Simulation summary

crystal; symmetry; system; method; bulk modulus [GPa]; expt.
YScInN3; #156; -; PET-OMat-S (machine-learned potential); 162; -
TiSiC2; #160; -; PET-MAD-S 1.6 (machine-learned potential); 181; -
Sc6C5N; #12; -; PET-OMat-S (machine-learned potential); 171; -
Hf3ZrN4; #65; in the unit cell of Hf3TiN4; PET-MAD-S 1.6 (machine-learned potential); 286; -
In2GaP2Sb; #156; -; PBEsol; 59; -
Hf3Ti3AuAl2; Amm2; -; MACE-MPA-0 (machine-learned potential); 124; -
MgCu3S2Se2; P3m1; -; PBEsol; 76; -
Pt5InPb; #123; -; PET-OMat-S (machine-learned potential); 149; -
Co2Ni2GeSi3; Pm; -; PET-OMat-S (machine-learned potential); 170; -
RuPtAgAl; #216; -; PBEsol; 206; -
Be3MgS2Se2; R3m; -; PET-OMat-S (machine-learned potential); 68; -
LiNbO3; #63; -; PBEsol; 73; LiNbO3 (trigonal, R3c): bulk modulus 114.9 GPa (single crystal, 293 K, Hill average of single-crystal constants, adiabatic, resonance)
VNb5N6; #187; -; PET-OMat-S (machine-learned potential); 317; -
Ga2AlP2Sb; #156; in the unit cell of Ga2AlAs2Sb; PBEsol; 49; -
Li2CdSnS4; #121; -; PET-OMat-S+D3(BJ) (machine-learned potential); 43; -
Ru4Ge3Si; R3; -; PBEsol; 205; -
GaAl2BSb4; #156; -; SevenNet-0 (machine-learned potential); 47; -
In3GaSe2S2; #156; -; PBE+D3(BJ); 29; -
HfZrSnSe6; #156; -; PET-OMat-S+D3(BJ) (machine-learned potential); 38; -
HfZrN2; #187; -; PBE; 254; -
Al4AsP3; #215; -; PBE; 78; -
Zn4SnSiO8; #82; -; SevenNet-l3i5+D3(BJ) (machine-learned potential); 109; -
CsCl-type CsBr; Pm-3m; -; PBE; 18; bulk modulus 16 GPa (cubic, 293 K, polycrystal average from single-crystal data)
BaSrRuTiO6; #216; -; MACE-MPA-0 (machine-learned potential); 170; -
Cd2Zn2SSe3; #6; -; Stillinger-Weber (force field); 65; -
BaPbHf2O6; #123; -; LDA; 190; -
B2 MgAu; -; -; r2SCAN; 93; -
Co3Cu3Sn2; #25; -; MACE-MPA-0 (machine-learned potential); 134; -
Ru; Fm-3m; -; PBEsol; 345; Ru (hcp, P63/mmc): bulk modulus 320.8 GPa
CSi3; P-4m2; -; PBE; 122; -
ScGa2AlSe6; #146; -; PBEsol; 73; -
NaLi5As2; #156; -; PBEsol; 33; -